Crystal, Space group, Method, Average volume per atom [Å³ per atom]
Sn3SrNb2O9, P-3m1, DFT (PBEsol), 15.5